Calculated properties

Pr2Pd2In (P4/mbm) by r2SCAN meta-GGA -> field gradient Vzz (Pd) 11.5 ×10²¹ V/m², field gradient's asymmetry (Pd) 0.45, quadrupole coupling size (Pd) 183 MHz, highest NQR line (Pd) 52.9 MHz, field gradient Vzz (In) 6.67 ×10²¹ V/m², field gradient's asymmetry (In) 0.00
orthorhombic ZrTaAl₂ (Pnma) by r2SCAN meta-GGA -> electrons per atom (filled shells, Zr 4d) 3.1, band centre from the Fermi level (filled shells, Zr 4d) -1.70 eV, electrons per atom (filled shells, Ta 5d) 4.1, band centre from the Fermi level (filled shells, Ta 5d) -1.54 eV, electrons per atom (filled shells, Al 3p) 2.3, band centre from the Fermi level (filled shells, Al 3p) -2.84 eV